First-principles data

Compound	System	Functional	Remark	Minimum removal energy over the sites sampled, any ligands coming from the surface [eV]
bare Al(110) following bromine adsorption, 17.8 × 10¹⁴ cm⁻² Br added	removal of one surface atom as AlBr2(g), 0.90 nm² supercell	RPBE//r²SCAN+rVV10	not checked against measurements; a rebuilt layer, which a real surface needn't reach; an upper bound	-1.13
initially clean Si(100)-p(2×2) with buckled dimers after adsorption of 6.8 F atoms per nm²	removal of one surface atom as SiF(g), 1.18 nm² supercell	RPBE//r²SCAN+rVV10	not checked against measurements; an upper bound	5.13